Calculated properties

Formula; Symmetry; System; Method; Change of the cell's net moment with one B atom added [μB]
fluorite-type CoSi2; Fm-3m; interstitial B; DFT-r2SCAN; 0.00
Sr₄Pd₅Zn₃; P-6m2; B interstitial; DFT-r2SCAN; 0.00